Relaxed structures from a DFT study of the aqueous cleavage of the Si-Si bond of Si(OH)2-Si on an edge of a ten-atom cage cut from silicon and capped with H, as on a (100) face (a cluster model of silicon) by OH⁻ with N(CH3)4⁺; 3 further explicit waters, its parts already together

They can include metastable forms and fragments. Learned potentials proposed many of the starting structures.

The reactants' complex (4 C, 35 H, 1 N, 6 O and 10 Si atoms, singlet), relaxed in B3LYP-D4 in a continuum of water:
56
pbc="F F F"
O 2.929 0.283 -1.544
Si 1.532 0.348 -0.622
O 0.191 0.182 -1.479
Si 1.751 -1.364 1.009
Si 0.188 -1.23 2.753
Si 0.273 0.905 3.722
Si 2.391 1.143 4.705
Si 4.055 0.932 3.061
Si 3.862 -1.163 2.015
Si 3.752 2.664 1.505
Si 1.659 2.439 0.47
Si -0.009 2.591 2.112
O 2.804 -1.936 -3.179
C -4.754 -1.222 -0.24
N -3.348 -0.927 -0.665
C -2.793 0.188 0.172
C -3.337 -0.521 -2.108
C -2.503 -2.153 -0.487
O 0.098 -1.575 -3.362
O -1.111 0.469 -4.922
O -1.003 2.171 -2.672
H 2.988 -0.498 -2.148
H -0.354 2.882 -2.773
H 1.652 -2.72 0.383
H 0.513 -2.232 3.811
H -1.191 -1.526 2.284
H -0.78 1.032 4.774
H 2.506 2.473 5.368
H 2.574 0.102 5.756
H 5.398 1.059 3.701
H 4.091 -2.225 3.037
H 4.941 -1.298 0.995
H 4.832 2.615 0.479
H 3.874 3.972 2.212
H 1.475 3.561 -0.503
H 0.05 3.914 2.798
H -1.36 2.48 1.494
H 1.827 -1.902 -3.341
H -4.744 -1.517 0.816
H -5.143 -2.037 -0.861
H -5.356 -0.316 -0.378
H -3.406 1.082 0.008
H -1.757 0.367 -0.137
H -2.833 -0.115 1.224
H -3.75 -1.343 -2.704
H -2.304 -0.318 -2.404
H -3.95 0.38 -2.221
H -2.909 -2.95 -1.121
H -2.535 -2.448 0.568
H -1.476 -1.914 -0.782
H 0.101 -0.918 -2.579
H -0.471 -2.309 -3.086
H -1.108 1.144 -4.206
H -0.722 -0.318 -4.484
H 3.211 -1.824 -4.051
H -0.514 1.439 -2.173

The products' complex (4 C, 35 H, 1 N, 6 O and 10 Si atoms, singlet), relaxed in B3LYP-D4 in a continuum of water:
56
pbc="F F F"
O -0.912 1.064 2.067
Si -2.246 0.238 1.807
O -3.184 0.763 0.552
Si -1.923 -2.087 1.508
Si -3.689 -2.874 0.178
Si -3.249 -2.64 -2.114
Si -1.474 -4.113 -2.554
Si 0.472 -3.271 -1.549
Si 0.143 -2.94 0.761
Si 0.996 -1.314 -2.73
Si -0.603 0.29 -2.142
Si -2.709 -0.471 -2.845
O -2.482 3.072 -0.735
C 4.651 1.54 0.164
N 3.19 1.688 0.463
C 2.505 2.347 -0.697
C 2.587 0.335 0.692
C 3.012 2.526 1.693
O -3.336 0.315 3.087
O -0.568 3.46 1.134
O 0.815 -0.027 3.751
H 0.169 0.384 3.101
H -0.545 0.445 -0.67
H -2.089 -2.74 2.846
H -3.939 -4.328 0.404
H -4.944 -2.158 0.542
H -4.449 -3.083 -2.885
H -1.813 -5.458 -2.009
H -1.245 -4.263 -4.018
H 1.582 -4.259 -1.703
H 0.277 -4.298 1.365
H 1.265 -2.129 1.31
H 0.927 -1.601 -4.19
H 2.376 -0.849 -2.425
H -0.309 1.609 -2.767
H -2.659 -0.53 -4.336
H -3.788 0.486 -2.483
H -2.925 1.58 0.058
H 5.078 2.538 0.01
H 4.76 0.933 -0.743
H 5.132 1.045 1.016
H 2.966 3.328 -0.861
H 2.631 1.711 -1.581
H 1.443 2.46 -0.454
H 2.754 -0.276 -0.202
H 3.073 -0.122 1.561
H 1.515 0.457 0.875
H 1.941 2.615 1.902
H 3.449 3.515 1.506
H 3.526 2.032 2.526
H 1.33 -0.648 3.217
H -1.784 3.339 -0.08
H -0.827 4.077 1.834
H -0.693 2.534 1.534
H -3.185 3.731 -0.639
H -2.997 0.021 3.946

An intermediate (4 C, 35 H, 1 N, 6 O and 10 Si atoms, singlet), relaxed in B3LYP-D4 in a continuum of water:
56
pbc="F F F"
O -0.587 -0.46 -1.476
Si -0.898 -1.035 0.104
O 0.311 -2.321 -0.195
Si 0.274 -0.253 2.028
Si 1.065 1.956 1.933
Si -0.697 3.495 1.822
Si -1.984 3.282 3.774
Si -2.855 1.107 3.913
Si -1.065 -0.406 3.954
Si -4.128 0.688 1.99
Si -2.699 0.7 0.128
Si -1.992 2.932 -0.049
O -2.145 -2.177 0.411
C 3.502 -0.62 -0.432
N 3.659 -0.132 -1.841
C 3.294 -1.232 -2.792
C 5.083 0.276 -2.076
C 2.761 1.048 -2.066
O -2.319 -1.806 -3.286
O -0.346 -3.766 -2.474
O -4.211 -2.55 -1.357
H 0.185 -0.886 -1.881
H 0.566 -2.841 0.58
H 1.482 -1.088 2.335
H 1.893 2.228 3.145
H 1.959 2.146 0.756
H -0.157 4.885 1.731
H -3.097 4.274 3.761
H -1.145 3.582 4.97
H -3.663 0.976 5.164
H -1.599 -1.794 4.088
H -0.236 -0.153 5.17
H -5.232 1.693 1.923
H -4.79 -0.642 2.149
H -3.631 0.536 -1.042
H -1.145 3.132 -1.264
H -3.118 3.908 -0.166
H -1.817 -3.09 0.452
H 2.464 -0.938 -0.29
H 4.183 -1.466 -0.28
H 3.75 0.2 0.251
H 3.964 -2.081 -2.614
H 3.41 -0.86 -3.817
H 2.254 -1.525 -2.606
H 5.176 0.636 -3.107
H 5.726 -0.597 -1.915
H 5.337 1.073 -1.367
H 2.869 1.372 -3.107
H 1.729 0.746 -1.861
H 3.062 1.848 -1.38
H -3.069 -2.064 -2.704
H -1.794 -1.196 -2.726
H -1.041 -3.18 -2.84
H -0.076 -3.312 -1.64
H -4.889 -1.871 -1.222
H -3.533 -2.376 -0.658

An intermediate (4 C, 35 H, 1 N, 6 O and 10 Si atoms, singlet), relaxed in B3LYP-D4 in a continuum of water:
56
pbc="F F F"
O -0.438 0.287 2.692
Si -1.666 -0.006 1.648
O -1.6 0.914 0.287
Si -1.673 -2.308 1.235
Si -3.28 -2.849 -0.401
Si -2.457 -3.446 -2.517
Si -0.679 -4.941 -2.198
Si 1.111 -3.76 -1.249
Si 0.499 -3.176 0.94
Si 1.577 -1.857 -2.542
Si -0.201 -0.323 -2.377
Si -1.724 -1.547 -3.691
O -1.972 3.631 0.124
C 3.206 1.975 -1.187
N 2.659 1.994 0.208
C 1.372 2.763 0.225
C 2.405 0.588 0.665
C 3.646 2.647 1.126
O -3.102 0.522 2.317
O -0.252 2.793 3.681
O -2.762 3.365 2.763
H -1.16 3.098 3.424
H -1.111 0.532 -0.513
H -2.17 -2.906 2.513
H -4.081 -3.989 0.136
H -4.219 -1.696 -0.523
H -3.569 -4.153 -3.225
H -1.091 -6.081 -1.329
H -0.264 -5.522 -3.509
H 2.291 -4.672 -1.134
H 0.578 -4.404 1.786
H 1.478 -2.21 1.514
H 1.93 -2.366 -3.909
H 2.864 -1.309 -2.008
H 0.266 0.657 -3.443
H -1.273 -2.04 -5.034
H -2.967 -0.761 -3.985
H -1.84 2.653 0.101
H 3.376 3.009 -1.508
H 2.473 1.488 -1.841
H 4.147 1.413 -1.186
H 1.578 3.792 -0.091
H 0.674 2.281 -0.467
H 0.967 2.746 1.242
H 1.648 0.142 0.01
H 3.345 0.027 0.603
H 2.039 0.618 1.696
H 3.222 2.663 2.137
H 3.83 3.668 0.771
H 4.575 2.064 1.11
H -3.051 2.432 2.692
H -2.686 3.803 -0.508
H -0.24 2.82 4.65
H -0.329 1.198 3.079
H -2.542 3.601 1.831
H -3.356 0.137 3.169
